First-principles data

formula; space group; case; method; remark; net magnetization [μB per atom]
Co4Pd; R-3m; (10-11) surface, 4.4 Å film; DFT-PBEsol; -; 1.53
Co2Pt6Ni; Fmmm, #69; -; DFT-PBEsol; -; 0.76
MoVPt2Se8; P2, #3; -; rev-vdW-DF2; -; 0.05
(010)-oriented Fe2Zr3Si4 surface; C2/m, #12; thickness t = 7.8 Å; DFT-r2SCAN; -; 0.45
Fe2Co3; -; thin (0001)-oriented layer, ~10 Å thick ({111} of the parent cubic lattice), outermost Fe replaced by Ru; DFT-r2SCAN; -; 1.14
FeTa2S6; C2/m, #12; -; DFT-r2SCAN; -; 0.27
(11-20)-oriented NiAgCu2 surface; R3m, #160; thickness t = 5.3 Å; DFT-r2SCAN; -; 0.15
(010)-oriented MnFe5Al6 surface; Cmmm, #65; thickness t = 18.2 Å; DFT-r2SCAN; doubtful: the cells may be in different spin or electronic states, so their differences needn't come from the stated change; 0.81
Fe2RhAu; -; thin (100)-oriented layer, ~8 Å slab cut parallel to {110} of the tetragonal parent structure, with Ni occupying the outermost Au sites; DFT-PBEsol; -; 1.76
Fe10SnSi; C2/m; -; DFT-r2SCAN; -; 2.06
Cu2FeSnS4; I-42m; (100) surface, 8.1 Å film; DFT (LDA); not the ground state; 0.44
(010)-oriented double perovskite La2ZnIrO6 surface; -; thickness t = 8.6 Å; DFT-r2SCAN; doubtful: two programs disagree under PBEsol; 0.10